According to GGA-PBEsol, Mg2Cd3SSe4 [R3m] (-1.5% biaxial strain in the (0001) plane) has a volume per atom of 26 A^3/atom.

At the GGA-PBEsol level, Pb3Sn3S2Se4 [P-3m1] (+2.25% uniaxial strain along [1-100], other dimensions held) (remark: without LO-TO splitting) shows a maximum zone-center phonon frequency (no LO-TO splitting) of 220 1/cm.